RhPd3As8 [R-3, No. 148] was studied in r2SCAN, where its elastic constant (C15) equals 1.5 GPa.
Th3PuO8 [R-3m, No. 166] was studied in r2SCAN, where its mean electron mass equals 9.30 m_e.
Sc8Ge3AsTe4 [R-3m, No. 166] was studied in r2SCAN, where its nearest neighbours (Sc–Ge) equals 2.72 Å, its nearest neighbours (Sc–As) equals 2.75 Å and its nearest neighbours (Sc–Te) equals 2.98 Å.
Rb2BiTe2 [Cmc21, No. 36] was studied in r2SCAN+rVV10, where its energy above hull equals 77 meV/atom, its cohesive energy equals 2.65 eV/atom, its density equals 4.98 g/cm³ and its formation energy with spin-orbit coupling equals -0.793 eV/atom.
Within r2SCAN + spin-orbit coupling, Cs3Sn2Br5Cl2 [I4/mmm, No. 139] is found to have a valence spin splitting of 0.00 meV, a valence spin splitting coefficient α of 0.00 eV Å, a conduction spin splitting of 0.00 meV and a conduction spin splitting coefficient α of 0.00 eV Å.
Within r2SCAN, Nb2Rh3Zn [P4/mmm, No. 123] is found to have an interband ε2 (3 eV) of 19 and an interband ε2 (5 eV) of 13.
Within r2SCAN, Hf2Zn3Ga [Fmmm] is found to have a mean interband ε2 from 800 to 2500 nm of 24.
Within r2SCAN+U, BiNi2SbO6 [R3, No. 146] is found to have an energy above hull of 63 meV/atom, a density of 7.58 g/cm³ and a formation energy with spin-orbit coupling of -1.344 eV/atom.
Within r2SCAN, Pt6In2B [Fm-3m, No. 225] is found to have a states at the Fermi level per eV per atom of its element (Pt 5d) of 0.48, a states at the Fermi level per eV per atom of its element (In 5s) of 0.022, a states at the Fermi level per eV per atom of its element (In 5p) of 0.40 and a states at the Fermi level per eV per atom of its element (B 2p) of 0.25.
NiIrF6 [P-31c] was studied in r2SCAN+U, where its mean Bader charge (Ni) equals 1.55 e, its mean Bader charge (Ir) equals 2.20 e and its mean Bader charge (F) equals -0.62 e.
Within r2SCAN, TaPd5Pt2 [Pbam, No. 55] is found to have an absorption of a small sphere in water (400 to 700 nm) of 11 μm²/μm³ and an absorption of a small sphere in water (700 to 1350 nm) of 2.9 μm²/μm³.
Within r2SCAN, HfTa2Mo [P4/mmm, No. 123] is found to have a plasma frequency of 6.05 eV, a rms Fermi velocity of 4.65 ×10⁵ m/s, a resistivity times mean free path of 6.65 ×10⁻¹⁶ Ω m², a lowest plasma frequency of 4.88 eV, a highest plasma frequency of 6.56 eV and a resistivity times mean free path along best axis of 5.57 ×10⁻¹⁶ Ω m².
Within r2SCAN + spin-orbit coupling, NaAsS2 [P21/c] is found to have a valence spin splitting of 0.00 meV, a valence spin splitting coefficient α of 0.00 eV Å, a conduction spin splitting of 0.00 meV and a conduction spin splitting coefficient α of 0.00 eV Å.
CsRbBeF4 [P21/m, No. 11] was studied in r2SCAN, where its electron mass (at 32° from the normal to the bc plane) equals 0.47 m_e, its electron mass (along b) equals 0.51 m_e and its electron mass (at 32° from c) equals 0.59 m_e.
Ba4NiTa10O30 [C2, No. 5] was studied in r2SCAN+U shifted to the HSE06 gap, where its refractive index at long wavelengths equals 2.12, its electronic permittivity equals 4.48, its refractive index at 589 nm equals 2.17, its birefringence at long wavelengths equals 0.041, its birefringence at 589 nm equals 0.049 and its Abbe number equals 27.
Within r2SCAN+rVV10, C12H8MnN6O5 [P-1, No. 2] is found to have an electrons per atom (filled shells, N 2p) of 3.1, a band centre from the valence band top (filled shells, N 2p) of -5.43 eV, an electrons per atom (filled shells, H 1s) of 0.6 and a band centre from the valence band top (filled shells, H 1s) of -7.72 eV.
Within r2SCAN shifted to the HSE06 gap, MgBeS2 [I-42d, No. 122] is found to have a refractive index at 589 nm (across c) of 2.16 and a refractive index at 589 nm (along c) of 2.15.
Na4Be2SnSi6O18·2H2O [C2/c, No. 15] was studied in r2SCAN, where its mean Bader charge (Na) equals 0.90 e, its mean Bader charge (Be) equals 1.76 e, its mean Bader charge (Sn) equals 2.69 e, its mean Bader charge (H) equals 0.62 e, its mean Bader charge (Si) equals 3.34 e and its mean Bader charge (O) equals -1.62 e.
Within r2SCAN, TiPd5Pt6 [Immm, No. 71] is found to have a mean Bader charge (Ti) of 1.70 e, a mean Bader charge (Pd) of 0.04 e and a mean Bader charge (Pt) of -0.32 e.
Within r2SCAN, Sr2Ir2Ge2B [C2/m, No. 12] is found to have a states at the Fermi level per eV per atom of its element (Sr 4d) of 0.25, a states at the Fermi level per eV per atom of its element (Ir 5d) of 0.30, a states at the Fermi level per eV per atom of its element (Ge 4s) of 0.024, a states at the Fermi level per eV per atom of its element (Ge 4p) of 0.30 and a states at the Fermi level per eV per atom of its element (B 2p) of 0.13.
TiPt6Zn [P4/mmm] was studied in r2SCAN, where its energy of formation equals -0.70 eV/atom.
Sb3SeBr4Cl3 [P3m1, No. 156] was studied in r2SCAN+rVV10, where its volume equals 31.2 Å³/atom.
Within r2SCAN+rVV10, Rb4Mg3SnCl12 [Im-3m] is found to have an energy of formation of -2.12 eV/atom.
Within r2SCAN+rVV10, AsSe [Pmma] is found to have an interband ε2 (0.5 eV) of 0.04, an interband ε2 (0.75 eV) of 0.10, an interband ε2 (1 eV) of 0.42, an interband ε2 (1.25 eV) of 0.48, an interband ε2 (1.5 eV) of 0.78 and an interband ε2 (2 eV) of 3.2.